First-principles data

The initial uptake of MoCl5 after the inhibitor aniline (100 Pa; a full layer wherever it stays) on bare WC(0001), ending in W versus amorphous SiO2 with 4.1 OH per nm² (precursor at 10 Pa) was studied in transition-state theory on optB88-vdW//r2SCAN+rVV10 (no better than guessing on published processes) (remark: r2SCAN+rVV10 missed its lab check on sticking probabilities; first steps on ideal surfaces, not a film's selectivity; one patch of a glass that a learned potential made; the slab has a lower form; this approach missed its lab check on selectivity; uptake on SiO2 may be too low; uptake on WC(0001) is rough), where its log10 of the uptake rate on WC(0001) over that on SiO2 (250 °C) equals 0.0, its log10 of the uptake rate on WC(0001) over that on SiO2 (400 °C) equals 0.4 and its log10 of the uptake rate on WC(0001) over that on SiO2 (550 °C) equals 1.